DFT results

CoSi in P2₁3, no. 198, unsupported (100) film with a thickness of 1.75 nm, made, 32-atomic-layer slab, Co/Si termination on both sides, each cut 0.87 Å above the adjacent Co/Si layer by RPBE on rescaled r²SCAN geometries (remark: not checked against measurements) → E − E_bulk per atom at 0 K 0.136 eV per atom, excess energy per unit nominal surface area at 0 K 1.76 J m⁻²
solid Ru(C11H17)(C7H5F6) (C11H17 has SMILES CCc1c(C)c(C)[c-](C)c1C, C7H5F6 has SMILES C=C(C=C([CH2-])C(F)(F)F)C(F)(F)F), molecular crystal structure, sp. gr. P21, primitive cell containing 2 f.u. by rev-vdW-DF2 → Ru-C bond length (avg.) 2.195 Å, shortest intermolecular d(C···H) 2.66 Å, intermolecular d_min(H···H) 2.31 Å, intermolecular d_min(C···C) 3.49 Å
gaseous YO⁺, singlet, cation of: yttrium monoxide by ωB97X-D3(BJ) → charge on the Y atom from Hirshfeld population analysis (HPA) 1.49 e, charge on the O atom from Hirshfeld population analysis (HPA) -0.49 e
monoclinic HfO₂ in P2₁/c, no. 14, W on the Hf site, M_tot = 1 μ_B at q = +1, M_tot = 2 μ_B at q = 0 by HISS (remark: such values missed their lab check) → PL band width W(0 K) for electron capture by the +1 state 0.59 eV
F⁻ production by DEA to gas-phase GeFBr₃ with GeBr₃ as the neutral fragment by CCSD(T)//ωB97X-D3(BJ) (remark: not checked against measurements) → thermochemical threshold at 0 K 1.71 eV
hydroxylated α-cristobalite SiO₂(101) with 4.9 single silanols per nm², reaction O-SiH(NMe2)2* + H → O-SiH(NMe2)(NMeCH2)* + H2 (hydrogen abstraction by a radical; following O-H* + SiH(NMe2)3 → O-SiH(NMe2)2* + HNMe2; the grafted Si is bonded to one O of the surface), periodic surface cell, 1.63 nm² by rev-vdW-DF2//r²SCAN+rVV10 (remark: not checked against measurements) → reactant adsorption energy (negative if bound) -0.07 eV, overall reaction energy, from separated reactants to separated products -0.50 eV, best-site reaction energy including product desorption, from separated reactants to separated products (best of the sites found) -0.73 eV, pre-desorption reaction energy, from separated reactants to adsorbed products -0.54 eV, desorption energy E_des (gaseous product) 0.04 eV
a single Pd adatom at a close-packed step of W(110) by DFT (PBEsol) (remark: the same calculation in r2SCAN+rVV10 missed its lab check on metal adatoms) → E_ads at the step foot (vs. free atom, negative = bound) -5.357 eV
amorphous indium zinc oxide with an atomic In:Zn ratio of 1:2, Zn atom (bonded to 4 O; 2.29 Å from the defect) at an O vacancy holding two H (charge 0; as two H on metals; the missing O was bonded to 4 In; nearest metals In at 2.3 Å, In at 2.6 Å, In at 2.6 Å, In at 2.8 Å and Zn at 3.0 Å) by LAK on r²SCAN geometries (remark: such values missed their lab check; a learned potential made the glass; the sign means little, as η is near 1) → ⁶⁷Zn NQCC (C_Q) -24.4 MHz